First-principles data

We ran PBEsol on a (110)-oriented slab of Co$_5$Pt$_4$ (approximately 11 Å thick, {100} in cubic notation, with nickel replacing the outermost cobalt) and found that its mean nearest-neighbour distance is 2.469 Å, its thickness t measured between outermost atomic centres is 9.027 Å and its substituent–host NN distance in the slab is 2.416 Å.

We ran CAM-B3LYP on CuAuAl$_2$Se$_4$ (space group I$\bar{4}$, No. 82) and found that its calculated bandgap energy is 4.42 eV.

When Zn on the Co site (ZnCo) (next to 4 Al and 4 Hf) in HfCo$_3$Al$_2$ (space group P$\bar{3}$m1, No. 164) (1 out of 18) is calculated with PBEsol, the length of lattice vector a is 4.155 Å, the length of lattice vector c is 10.24 Å, the doped-site bond distance d$_{avg}$, averaged over the 8 nearest neighbours is 2.612 Å and the atomic volume change ΔΩ/Ω$_0$ is 1.059 %.

We ran HSE06 on the neutral Se vacancy (VSe) (site 2 of 4) in Mg$_2$PbSnSe$_4$ (space group Pmm2, No. 25) (supercell size: 32 atoms) and found that its calculated max. energy gap near E$_F$ is 0.709 eV and its calculated ε(lowest unoccupied) − ε(highest occupied) is 0.709 eV.

When a (010)-oriented CdZnSSe surface (space group Pm, No. 6) (film 6.0 angstroms in thickness) is calculated with PBEsol, the conduction band minimum below the vacuum level is 3.87 eV.

When Co substituting for Cu in YCuBC (space group P4/nmm) (1 in 8) is calculated with optB88-vdW, the electronic DOS in a window of about ±0.4 eV centered on the Fermi energy is 0.312 states/eV per atom.

When the neutral Ta vacancy (VTa) (3-fold site) in Ta$_4$IrC$_2$ (space group P2$_1$/m, No. 11) (supercell size: 28 atoms) is calculated with r2SCAN, the electronic DOS in a window of about ±0.4 eV centered on the Fermi energy is 0.455 states/eV per atom.

When a neutral W-on-Mo antisite (site 2 of 2) in WMo3Se8 (space group Imm2) (24-atom cell, from the pure elements) is calculated with rVV10, the formation energy E$_f$ is 0.39 eV.